Relaxed structures from a DFT study of interstitial Cu in InAl3P4 (P-43m)

They can include metastable forms and reference structures, such as a clean host or a free molecule. Learned potentials proposed many of the starting structures, and made any amorphous part.

A periodic cell (Al36CuIn12P48, atomic moments summing to 0.2 μB), relaxed in r2SCAN:
97
Lattice="5.5794 11.1589 5.5794 5.5794 5.5794 -11.1589 -5.5794 11.1589 -5.5794" pbc="T T T"
P 1.445 18.19 -15.278
Al 0.001 13.944 -13.94
Al 2.777 16.735 -13.905
P 1.449 15.279 -12.604
P 4.108 23.769 -12.617
Al 2.778 8.376 -11.156
In 0.009 11.167 -11.162
Al -2.787 13.946 -11.155
Al 2.801 13.945 -11.162
In 5.574 16.738 -11.158
Al 2.781 19.523 -11.157
In 5.573 22.312 -11.158
In -0.004 16.732 -11.142
P 4.121 9.708 -9.712
P 1.475 12.62 -9.714
P -1.458 15.274 -9.693
P 4.12 15.286 -9.704
P 1.455 18.195 -9.698
P 7.032 18.196 -9.703
P 4.117 20.859 -9.704
P 7.029 23.768 -9.695
Al 8.355 11.15 -8.375
Al 2.802 11.161 -8.383
Al 0.049 13.96 -8.393
Al 5.578 13.95 -8.373
Al 2.793 16.741 -8.37
Al 8.356 16.733 -8.373
Al 0.002 19.528 -8.37
Al 5.579 19.529 -8.37
Al 2.787 22.311 -8.368
Al 5.539 8.374 -8.345
P 1.489 9.684 -7.059
P 9.68 18.215 -7.054
P 4.111 7.026 -7.028
P 7.03 9.695 -7.041
P -1.442 12.615 -7.043
P 4.12 12.62 -7.044
P 1.469 15.292 -7.033
P 7.032 15.284 -7.032
P 4.12 18.205 -7.035
P 1.456 20.862 -7.032
P 7.034 20.866 -7.04
P 4.118 23.775 -7.037
In 0.002 5.574 -5.572
Al 2.797 8.353 -5.571
Cu -2.787 11.15 -5.574
In 0.108 11.159 -5.591
In 5.574 11.156 -5.59
Al 8.351 13.934 -5.578
Al -2.79 13.966 -5.581
Al 2.802 13.955 -5.582
In 0.001 16.743 -5.584
In 5.579 16.747 -5.58
In 11.052 16.741 -5.567
Al 2.786 19.528 -5.577
P 1.464 7.031 -4.119
P -1.461 9.717 -4.132
P 4.124 9.702 -4.127
P 1.479 12.635 -4.107
P 7.028 12.606 -4.119
P -1.454 15.284 -4.124
P 4.128 15.288 -4.122
P 9.672 15.261 -4.1
P 1.457 18.2 -4.114
P 7.04 18.195 -4.117
P 4.132 20.863 -4.131
Al 0.005 2.792 -2.791
Al -2.786 5.574 -2.788
Al 2.799 5.572 -2.786
Al 0.025 8.351 -2.784
Al 2.802 11.153 -2.786
Al 5.577 13.944 -2.788
Al -0.002 13.95 -2.788
Al 2.789 16.733 -2.788
Al 8.354 16.732 -2.773
Al -0.022 19.511 -2.795
Al 5.582 19.526 -2.794
Al 2.798 22.317 -2.825
P 1.456 4.125 -1.46
P -1.455 7.047 -1.473
P 4.121 7.043 -1.46
P 1.456 9.711 -1.459
P -1.46 12.622 -1.459
P 4.121 12.618 -1.453
P 1.454 15.283 -1.455
P 4.129 18.194 -1.461
P 7.03 15.275 -1.449
P 1.459 20.874 -1.442
In -0.001 5.585 -0.006
Al 2.788 8.367 0
In 5.582 11.16 0.001
Al 2.788 13.947 0.004
Al 2.789 19.478 0.005
P 1.455 7.04 1.455
P 4.123 9.707 1.458
P 7.035 12.619 1.459
P 4.122 15.282 1.459

A periodic cell (Al18CuIn6P24, charge +1), relaxed in r2SCAN with forces of up to 0.40 eV/Å left:
49
Lattice="-5.5794 -5.5794 5.5794 -5.5794 5.5794 5.5794 -5.5794 0 -11.1589" pbc="T T T"
In -5.586 0.012 -11.131
P -7.052 -1.426 -9.674
Al -8.388 0.018 -8.339
P -9.72 -1.432 -7.008
P -7.062 1.486 -7.019
P -9.718 4.143 -7.011
In -5.591 0.007 -5.655
Al -8.399 -2.786 -5.571
In -11.182 0.013 -5.553
Al -8.394 2.809 -5.555
P -9.718 -4.1 -4.098
P -12.637 -1.43 -4.098
P -7.048 -1.42 -4.096
P -9.73 1.48 -4.104
Al -11.185 -2.771 -2.779
Al -13.968 0.019 -2.761
Al -8.442 0.019 -2.767
Al -2.751 0.018 -2.764
Al -11.187 2.801 -2.769
Cu -5.494 -0.088 -2.691
P -7.06 -4.119 -1.416
P -9.734 -1.452 -1.431
P -4.129 -1.452 -1.429
P -7.044 1.445 -1.43
P -12.627 1.469 -1.424
P -9.693 4.107 -1.448
Al -8.383 -2.764 0.01
In -11.185 0.002 0.022
In -5.596 -0.002 0.13
Al -8.389 2.801 0.05
P -9.738 -4.117 1.485
P -7.075 -1.469 1.51
P -12.65 -1.436 1.482
P -9.726 1.457 1.474
P -4.136 1.483 1.497
P -7.042 4.136 1.473
Al -5.594 -2.785 2.838
Al -11.188 -2.729 2.817
Al -13.97 0.023 2.81
Al -8.395 0.019 2.826
Al -11.182 2.755 2.815
Al -5.599 2.81 2.829
P -7.052 -4.109 4.171
P -9.716 -1.443 4.154
P -7.058 1.472 4.153
Al -8.387 -2.77 5.614
In -11.163 0.014 5.607
Al -8.364 2.786 5.641
P -9.727 1.475 7.069

A periodic cell (Al18CuIn6P24, net moment 1 μB), relaxed in HSE06:
49
Lattice="-5.5794 -5.5794 5.5794 -5.5794 5.5794 5.5794 -5.5794 0 -11.1589" pbc="T T T"
P -7.027 1.442 -7.04
Al -8.369 -2.734 -5.581
In -5.569 -0.009 -5.589
Al -8.367 2.758 -5.582
P -9.713 -4.117 -4.137
P -7.019 -1.448 -4.123
P -9.706 1.443 -4.124
Al -11.19 -2.756 -2.779
Al -5.567 -2.784 -2.784
Al -8.36 -0.003 -2.802
Al -2.792 0.009 -2.797
Al -11.129 2.819 -2.807
Al -5.541 2.752 -2.767
P -7.022 -4.118 -1.462
P -9.68 -1.476 -1.478
P -4.118 -1.447 -1.454
P -7.038 1.457 -1.458
P -9.689 4.123 -1.456
P -12.605 1.46 -1.449
Al -8.351 -2.798 0.001
Cu -13.947 -0.032 0.003
In -11.064 -0.013 -0.004
In -5.577 0.015 -0.008
In -0.089 -0.014 -0.007
Al -8.349 2.792 0.005
P -9.694 -4.128 1.441
P -7.034 -1.444 1.445
P -7.028 4.134 1.45
P -12.599 -1.465 1.455
P -1.475 -1.473 1.471
P -9.688 1.475 1.465
P -4.125 1.454 1.453
Al -5.594 -2.784 2.779
Al -13.945 0.002 2.807
Al -8.363 0.012 2.789
Al -2.796 -0.002 2.796
Al -5.616 2.753 2.761
P -7.053 -4.105 4.112
P -9.702 -1.449 4.119
P -4.137 -1.45 4.115
P -7.041 1.452 4.135
P -4.134 4.112 4.118
Al -8.389 -2.788 5.573
In -11.154 0.009 5.572
In -5.583 -0.009 5.58
Al -8.384 2.781 5.575
P -7.047 -1.452 7.029
P -9.718 1.463 7.037
Al -8.373 0.001 8.344

A periodic cell (Al18CuIn6P24, net moment 1 μB), relaxed in HSE06:
49
Lattice="-5.5794 -5.5794 5.5794 -5.5794 5.5794 5.5794 -5.5794 0 -11.1589" pbc="T T T"
P -7.028 1.435 -7.061
In -5.509 0.045 -5.652
Al -8.358 -2.807 -5.616
Al -8.348 2.763 -5.595
P -9.735 -4.194 -4.19
P -6.982 -1.433 -4.172
P -9.7 1.438 -4.157
Al -11.162 -2.811 -2.811
Cu -8.374 -2.835 -2.82
Al -8.348 0.032 -2.808
Al -2.764 -0.021 -2.795
Al -11.138 2.762 -2.806
Al -5.563 2.764 -2.809
P -4.106 -1.462 -1.464
P -12.612 1.442 -1.482
P -7.003 1.441 -1.456
P -9.682 4.091 -1.473
P -9.714 -1.43 -1.444
Al -8.348 -2.805 0.003
In -5.551 -0.023 -0.009
In -11.19 0.055 0.025
Al -8.352 2.763 -0.016
P -9.677 -4.141 1.445
P -12.589 -1.483 1.431
P -7.01 -1.461 1.441
P -4.107 1.438 1.432
P -9.676 1.435 1.451
P -7.031 4.096 1.455
Al -5.561 -2.797 2.772
Al -13.93 -0.037 2.767
Al -8.336 -0.021 2.786
Al -2.788 -0.02 2.761
Al -11.118 2.771 2.777
Al -5.56 2.772 2.771
P -7.017 -4.137 4.104
P -9.668 -1.486 4.095
P -4.114 -1.462 4.106
P -12.558 1.397 4.146
P -7.015 1.44 4.112
P -4.092 4.092 4.092
In -5.628 5.473 5.495
Al -8.347 -2.8 5.567
In -11.089 -0.1 5.614
In -5.574 -0.024 5.552
Al -8.357 2.777 5.56
P -7.018 -1.46 7.014
P -9.691 1.438 7.014
P -7.035 4.093 7.032
Al -8.364 -0.02 8.338

A periodic cell (Al18CuIn6P24, net moment 1 μB), relaxed in DD-RSH-CAM:
49
Lattice="-5.5794 -5.5794 5.5794 -5.5794 5.5794 5.5794 -5.5794 0 -11.1589" pbc="T T T"
P -7.028 1.444 -7.042
Al -8.369 -2.728 -5.582
In -5.571 -0.011 -5.589
Al -8.366 2.756 -5.582
P -9.714 -4.11 -4.13
P -7.02 -1.45 -4.119
P -9.705 1.445 -4.122
Al -11.191 -2.751 -2.776
Al -8.36 -0.003 -2.803
Al -2.794 0.011 -2.796
Al -5.539 2.75 -2.764
Al -11.127 2.825 -2.81
P -7.025 -4.116 -1.462
P -9.674 -1.478 -1.479
P -4.117 -1.448 -1.456
P -12.604 1.467 -1.456
P -7.041 1.458 -1.461
P -9.687 4.118 -1.454
Al -8.35 -2.799 0.003
Cu -13.947 -0.029 0.003
In -11.062 -0.014 -0.006
In -5.577 0.016 -0.008
In -0.093 -0.014 -0.005
Al -8.347 2.79 0.007
P -9.694 -4.127 1.442
P -7.035 -1.444 1.447
P -12.599 -1.469 1.463
P -1.482 -1.475 1.473
P -9.686 1.474 1.466
P -4.122 1.455 1.456
P -7.03 4.135 1.452
Al -5.595 -2.787 2.778
Al -13.947 0 2.813
Al -8.361 0.014 2.789
Al -2.796 -0.002 2.797
Al -11.146 2.793 2.796
Al -5.617 2.752 2.759
P -7.056 -4.105 4.111
P -4.136 -1.454 4.11
P -9.7 -1.448 4.116
P -7.04 1.453 4.135
P -4.135 4.109 4.111
Al -8.391 -2.789 5.571
In -11.154 0.011 5.572
In -5.581 -0.011 5.579
Al -8.386 2.78 5.572
P -7.049 -1.456 7.026
P -9.715 1.464 7.038
Al -8.371 0 8.338

A periodic cell (Al18CuIn6P24, net moment 1 μB), relaxed in DD-RSH-CAM:
49
Lattice="-5.5794 -5.5794 5.5794 -5.5794 5.5794 5.5794 -5.5794 0 -11.1589" pbc="T T T"
P -7.038 1.433 -7.064
P -9.67 4.089 -7.065
In -5.508 0.05 -5.654
Al -8.354 -2.812 -5.629
Al -8.349 2.759 -5.593
P -9.735 -4.191 -4.19
P -6.981 -1.433 -4.175
P -9.698 1.44 -4.154
Al -11.174 -2.813 -2.809
Cu -8.37 -2.835 -2.817
Al -8.35 0.041 -2.807
Al -2.759 -0.022 -2.794
Al -11.138 2.76 -2.807
Al -5.564 2.76 -2.81
P -4.1 -1.467 -1.471
P -12.611 1.436 -1.491
P -7.005 1.442 -1.459
P -9.683 4.088 -1.475
P -9.718 -1.43 -1.44
Al -8.35 -2.809 0.014
In -5.549 -0.022 -0.009
In -11.194 0.056 0.034
Al -8.353 2.76 -0.019
P -12.594 -1.489 1.435
P -7.015 -1.462 1.443
P -4.105 1.448 1.435
P -9.675 -4.145 1.453
P -9.667 1.433 1.452
P -7.033 4.093 1.45
Al -5.563 -2.792 2.771
Al -13.931 -0.044 2.769
Al -8.335 -0.022 2.791
Al -2.79 -0.022 2.755
Al -11.107 2.767 2.773
Al -5.562 2.775 2.771
P -7.021 -4.128 4.1
P -9.673 -1.49 4.092
P -4.109 -1.467 4.101
P -12.554 1.396 4.149
P -7.019 1.45 4.109
In -5.573 -0.021 5.549
In -5.629 5.48 5.492
Al -8.349 -2.798 5.566
In -11.081 -0.095 5.621
Al -8.356 2.781 5.561
P -7.022 -1.464 7.015
P -9.685 1.45 7.022
P -7.031 4.092 7.033
Al -8.367 -0.024 8.337

A periodic cell (Al18CuIn6P24, charge +1), relaxed in HSE06 with forces of up to 0.13 eV/Å left:
49
Lattice="-5.5794 -5.5794 5.5794 -5.5794 5.5794 5.5794 -5.5794 0 -11.1589" pbc="T T T"
P -7.032 1.433 -7.05
In -5.519 0.015 -5.652
Al -8.359 -2.805 -5.633
Al -8.362 2.768 -5.596
P -9.728 -4.188 -4.188
P -6.988 -1.444 -4.164
P -9.699 1.431 -4.155
P -12.606 4.099 -4.128
Al -11.183 -2.807 -2.814
Cu -8.384 -2.838 -2.821
Al -8.353 0.02 -2.807
Al -2.77 -0.013 -2.806
Al -11.136 2.769 -2.816
Al -5.561 2.766 -2.798
P -4.093 -1.46 -1.458
P -12.594 1.436 -1.483
P -7.005 1.432 -1.461
P -9.678 4.091 -1.477
P -6.981 -4.166 -1.44
P -9.717 -1.444 -1.445
Al -8.347 -2.801 0.022
In -11.185 0.029 0.03
In -5.553 -0.02 -0.01
Al -8.338 2.77 -0.018
P -9.692 -4.149 1.442
P -12.592 -1.489 1.435
P -7.008 -1.463 1.443
P -9.671 1.437 1.437
P -4.109 1.437 1.436
P -7.024 4.103 1.448
Al -5.561 -2.805 2.773
Al -13.925 -0.046 2.765
Al -8.343 -0.015 2.778
Al -2.781 -0.015 2.767
Al -11.095 2.781 2.785
Al -5.561 2.763 2.772
P -7.025 -4.128 4.101
P -9.677 -1.477 4.096
P -4.112 -1.465 4.103
P -7.015 1.439 4.11
In -5.569 -0.022 5.55
In -5.629 5.498 5.499
Al -8.356 -2.809 5.567
In -11.092 -0.073 5.61
Al -8.349 2.766 5.563
P -7.023 -1.463 7.007
P -9.685 1.444 7.02
Al -8.354 -0.016 8.348
P -9.677 -1.479 9.676

A periodic cell (Al18CuIn6P24, atomic moments summing to 0.2 μB), relaxed in HSE06:
49
Lattice="-5.5794 -5.5794 5.5794 -5.5794 5.5794 5.5794 -5.5794 0 -11.1589" pbc="T T T"
P -7.027 1.442 -7.041
Al -8.369 -2.734 -5.582
In -5.569 -0.009 -5.589
Al -8.366 2.758 -5.582
P -9.713 -4.115 -4.136
P -7.019 -1.448 -4.124
P -9.706 1.442 -4.124
Al -11.191 -2.755 -2.779
Al -5.567 -2.783 -2.784
Al -8.36 -0.003 -2.802
Al -2.792 0.009 -2.797
Al -11.128 2.82 -2.808
Al -5.54 2.751 -2.767
P -7.022 -4.117 -1.461
P -9.681 -1.475 -1.478
P -4.118 -1.448 -1.454
P -7.037 1.457 -1.458
P -9.689 4.123 -1.457
P -12.604 1.46 -1.449
Al -8.352 -2.798 0.001
Cu -13.946 -0.03 0.004
In -11.064 -0.013 -0.003
In -5.577 0.013 -0.008
In -0.088 -0.013 -0.007
Al -8.35 2.792 0.005
P -9.693 -4.129 1.441
P -7.035 -1.444 1.446
P -7.028 4.132 1.45
P -12.599 -1.466 1.456
P -1.474 -1.472 1.471
P -9.688 1.476 1.466
P -4.126 1.454 1.453
Al -5.594 -2.785 2.779
Al -13.945 0.002 2.806
Al -8.364 0.012 2.789
Al -2.796 -0.002 2.795
Al -5.616 2.753 2.761
P -7.054 -4.105 4.112
P -4.137 -1.45 4.114
P -9.702 -1.45 4.119
P -7.041 1.451 4.135
P -4.134 4.113 4.118
Al -8.389 -2.788 5.574
In -11.155 0.008 5.572
In -5.582 -0.009 5.58
Al -8.384 2.781 5.575
P -7.047 -1.451 7.029
P -9.718 1.462 7.037
Al -8.373 0.002 8.345

A periodic cell (Al18CuIn6P24, charge -1), relaxed in HSE06:
49
Lattice="-5.5794 -5.5794 5.5794 -5.5794 5.5794 5.5794 -5.5794 0 -11.1589" pbc="T T T"
P -7.032 -1.45 -9.686
Al -8.341 -0.003 -8.353
P -9.567 -1.501 -7.037
P -7.038 1.446 -7.006
Al -8.316 -2.815 -5.55
In -5.582 -0.028 -5.59
Al -8.448 2.714 -5.557
In -11.148 5.539 -5.57
P -9.869 1.309 -4.278
P -9.706 -4.132 -4.125
P -7.041 -1.443 -4.108
P -12.632 -1.502 -3.978
Al -8.461 0.027 -2.866
Al -11.138 2.718 -2.856
Al -5.608 -2.796 -2.8
Al -2.793 -0.054 -2.793
Al -5.627 2.756 -2.815
Al -11.141 -2.821 -2.738
Al -13.937 -0.002 -2.749
P -7.046 -4.15 -1.481
P -15.275 -1.456 -1.457
P -9.687 -1.47 -1.459
P -4.173 -1.459 -1.458
P -7.098 1.429 -1.496
P -9.729 4.102 -1.5
P -12.591 1.448 -1.449
Al -8.375 -2.822 -0.02
In -11.179 -0.047 -0.017
In -5.613 0.015 -0.033
Al -8.402 2.778 -0.046
P -12.657 -1.497 1.427
P -7.037 -1.476 1.409
P -9.754 1.463 1.414
P -7.056 4.114 1.395
P -9.707 -4.151 1.453
P -4.179 1.411 1.491
Al -5.448 -2.799 2.78
Al -13.96 -0.022 2.767
Al -8.371 0.115 2.79
Al -5.593 2.858 2.778
Cu -7.476 -1.907 3.695
P -7.039 -4.192 4.12
P -9.762 -1.482 4.101
P -7.058 1.599 4.103
In -5.906 -0.338 5.263
In -11.167 0.001 5.566
Al -8.373 2.86 5.579
Al -8.388 -2.8 5.711
P -9.661 1.415 6.993

A periodic cell (Al18CuIn6P24, atomic moments summing to 0.2 μB), relaxed in HSE06:
49
Lattice="-5.5794 -5.5794 5.5794 -5.5794 5.5794 5.5794 -5.5794 0 -11.1589" pbc="T T T"
P -7.028 1.435 -7.062
In -5.51 0.045 -5.653
Al -8.358 -2.808 -5.616
Al -8.348 2.762 -5.595
P -9.735 -4.193 -4.19
P -6.982 -1.433 -4.173
P -9.7 1.438 -4.157
Al -11.162 -2.811 -2.811
Cu -8.374 -2.835 -2.82
Al -8.348 0.033 -2.808
Al -2.765 -0.02 -2.795
Al -11.138 2.762 -2.806
Al -5.563 2.764 -2.809
P -4.106 -1.462 -1.464
P -12.612 1.443 -1.483
P -7.003 1.441 -1.456
P -9.682 4.091 -1.474
P -9.714 -1.43 -1.445
Al -8.348 -2.805 0.003
In -5.551 -0.023 -0.008
In -11.19 0.055 0.024
Al -8.352 2.763 -0.016
P -9.678 -4.141 1.445
P -12.59 -1.483 1.43
P -7.01 -1.461 1.442
P -4.106 1.438 1.432
P -9.676 1.435 1.45
P -7.031 4.096 1.456
Al -5.561 -2.797 2.772
Al -13.93 -0.036 2.767
Al -8.336 -0.02 2.786
Al -2.788 -0.02 2.761
Al -11.118 2.771 2.777
Al -5.56 2.772 2.771
P -7.017 -4.137 4.104
P -9.668 -1.486 4.095
P -4.114 -1.463 4.106
P -12.557 1.398 4.146
P -7.015 1.441 4.112
P -4.092 4.092 4.092
In -5.628 5.473 5.495
Al -8.347 -2.801 5.567
In -11.089 -0.1 5.615
In -5.574 -0.024 5.552
Al -8.357 2.777 5.559
P -7.018 -1.461 7.014
P -9.691 1.438 7.015
P -7.035 4.093 7.032
Al -8.364 -0.021 8.338

A periodic cell (Al18CuIn6P24, charge +1), relaxed in DD-RSH-CAM:
49
Lattice="-5.5794 -5.5794 5.5794 -5.5794 5.5794 5.5794 -5.5794 0 -11.1589" pbc="T T T"
P -7.032 1.42 -7.051
Al -8.356 -2.804 -5.657
In -5.495 0.029 -5.625
Al -8.361 2.765 -5.611
P -9.717 -4.175 -4.173
P -6.985 -1.442 -4.178
P -9.699 1.447 -4.153
Al -11.208 -2.806 -2.814
Cu -8.372 -2.799 -2.81
Al -8.365 0.032 -2.816
Al -2.76 -0.019 -2.799
Al -11.152 2.766 -2.813
Al -5.567 2.775 -2.8
P -4.098 -1.466 -1.47
P -12.59 1.423 -1.477
P -7.025 1.446 -1.48
P -9.689 4.086 -1.476
P -9.731 -1.441 -1.439
Al -8.347 -2.802 0.028
In -5.583 -0.019 -0.043
Al -8.341 2.778 -0.022
In -11.166 0.031 0.058
P -12.601 -1.495 1.432
P -7.013 -1.466 1.442
P -9.656 1.449 1.449
P -4.12 1.429 1.423
P -7.024 4.102 1.442
P -9.677 -4.134 1.464
Al -5.567 -2.808 2.77
Al -13.93 -0.067 2.772
Al -8.338 -0.017 2.782
Al -2.789 -0.018 2.757
Al -11.095 2.776 2.779
Al -5.567 2.755 2.763
P -7.013 -4.141 4.107
P -9.674 -1.483 4.091
P -4.117 -1.467 4.093
P -12.562 1.396 4.143
P -7.017 1.436 4.11
P -4.099 4.09 4.085
In -5.591 5.501 5.526
Al -8.36 -2.824 5.557
In -11.066 -0.069 5.625
In -5.565 -0.021 5.561
Al -8.348 2.771 5.556
P -7.037 -1.471 7.002
P -9.67 1.455 7.03
P -7.029 4.098 7.027
Al -8.352 -0.021 8.35

A periodic cell (Al18CuIn6P24, atomic moments summing to 0.2 μB), relaxed in DD-RSH-CAM:
49
Lattice="-5.5794 -5.5794 5.5794 -5.5794 5.5794 5.5794 -5.5794 0 -11.1589" pbc="T T T"
P -7.023 1.436 -7.038
Al -8.363 -2.721 -5.589
In -5.55 -0.003 -5.566
Al -8.363 2.751 -5.583
P -9.704 -4.094 -4.117
P -7.021 -1.445 -4.12
P -9.714 1.445 -4.128
Al -11.198 -2.748 -2.77
Al -8.371 -0.003 -2.808
Al -2.78 0.008 -2.785
Al -11.126 2.831 -2.812
Al -5.535 2.753 -2.763
P -7.035 -4.107 -1.463
P -9.684 -1.473 -1.474
P -4.12 -1.454 -1.465
P -12.597 1.469 -1.465
P -7.046 1.459 -1.472
P -9.687 4.125 -1.453
Al -8.356 -2.792 0.007
Cu -13.933 -0.005 0.011
In -11.066 -0.008 0.002
In -5.596 0.007 -0.029
In -0.057 -0.012 0.021
Al -8.35 2.787 0.003
P -7.034 -1.449 1.449
P -4.131 1.444 1.449
P -9.68 -4.125 1.458
P -12.598 -1.473 1.465
P -1.478 -1.475 1.467
P -9.684 1.477 1.468
P -7.035 4.125 1.452
Al -5.591 -2.795 2.776
Al -13.946 0.002 2.816
Al -8.364 0.009 2.787
Al -2.796 -0.004 2.794
Al -11.15 2.792 2.791
Al -5.613 2.75 2.758
P -7.038 -4.114 4.125
P -9.697 -1.453 4.121
P -4.139 -1.453 4.109
P -7.048 1.454 4.128
P -4.126 4.108 4.113
Al -8.389 -2.8 5.575
In -11.181 0 5.551
In -5.59 -0.01 5.575
Al -8.39 2.778 5.571
P -7.054 -1.456 7.03
P -9.729 1.453 7.02
Al -8.377 0.007 8.331

A periodic cell (Al18CuIn6P24, charge -1), relaxed in DD-RSH-CAM:
49
Lattice="-5.5794 -5.5794 5.5794 -5.5794 5.5794 5.5794 -5.5794 0 -11.1589" pbc="T T T"
P -7.042 -1.46 -9.684
Al -8.343 -0.01 -8.35
P -9.576 -1.512 -7.043
P -7.031 1.435 -7.003
Al -8.316 -2.822 -5.558
In -5.551 -0.015 -5.564
Al -8.44 2.713 -5.565
In -11.156 5.524 -5.579
P -9.859 1.32 -4.27
P -9.713 -4.134 -4.135
P -7.044 -1.443 -4.118
P -12.636 -1.511 -3.983
Al -8.46 0.024 -2.867
Al -11.144 2.719 -2.851
Al -5.617 -2.79 -2.804
Al -2.787 -0.054 -2.787
Al -13.94 -0.006 -2.757
Al -5.626 2.764 -2.811
Al -11.144 -2.827 -2.738
P -7.062 -4.138 -1.493
P -9.69 -1.469 -1.462
P -4.171 -1.464 -1.468
P -12.591 1.438 -1.451
P -7.101 1.433 -1.505
P -9.727 4.104 -1.504
Al -8.402 2.781 -0.055
Al -8.374 -2.81 -0.02
In -11.158 -0.034 0.004
In -5.614 0.012 -0.047
P -12.656 -1.496 1.427
P -7.033 -1.468 1.414
P -9.745 1.48 1.423
P -7.065 4.11 1.397
P -9.689 -4.133 1.47
P -4.188 1.4 1.497
Al -5.448 -2.81 2.767
Al -13.966 -0.02 2.756
Al -8.375 0.118 2.791
Al -5.597 2.858 2.775
Cu -7.47 -1.902 3.714
P -7.038 -4.191 4.127
P -9.765 -1.472 4.111
P -7.053 1.588 4.104
In -5.872 -0.319 5.298
In -11.197 0.007 5.554
Al -8.375 2.856 5.572
Al -8.405 -2.809 5.721
P -9.663 1.406 6.979
P -9.692 -1.464 9.692

A periodic cell (Al18CuIn6P24, atomic moments summing to 0.2 μB), relaxed in DD-RSH-CAM:
49
Lattice="-5.5794 -5.5794 5.5794 -5.5794 5.5794 5.5794 -5.5794 0 -11.1589" pbc="T T T"
P -7.034 1.42 -7.061
Al -8.353 -2.809 -5.642
In -5.488 0.054 -5.632
Al -8.351 2.756 -5.606
P -9.722 -4.18 -4.177
P -6.981 -1.432 -4.182
P -9.703 1.449 -4.156
Al -11.193 -2.813 -2.81
Cu -8.371 -2.799 -2.81
Al -8.365 0.045 -2.817
Al -2.753 -0.024 -2.791
Al -11.148 2.759 -2.803
Al -5.571 2.768 -2.81
P -4.102 -1.466 -1.473
P -12.602 1.426 -1.478
P -7.024 1.449 -1.476
P -9.689 4.089 -1.476
P -9.733 -1.43 -1.437
Al -8.351 -2.807 0.014
In -5.581 -0.023 -0.042
Al -8.352 2.77 -0.024
In -11.174 0.057 0.062
P -12.599 -1.493 1.43
P -7.016 -1.466 1.44
P -4.119 1.431 1.418
P -7.03 4.097 1.446
P -9.667 -4.132 1.466
P -9.655 1.447 1.46
Al -2.797 -0.024 2.75
Al -5.567 -2.798 2.771
Al -13.928 -0.047 2.773
Al -8.329 -0.023 2.789
Al -11.109 2.77 2.775
Al -5.566 2.766 2.761
P -7.005 -4.146 4.11
P -9.671 -1.489 4.087
P -4.117 -1.467 4.097
P -7.016 1.442 4.111
P -4.093 4.083 4.082
P -12.555 1.392 4.15
In -5.591 5.479 5.523
Al -8.354 -2.813 5.556
In -11.061 -0.092 5.63
In -5.569 -0.025 5.559
Al -8.353 2.782 5.556
P -7.035 -1.47 7.006
P -9.676 1.453 7.026
P -7.033 4.092 7.031
Al -8.361 -0.025 8.341
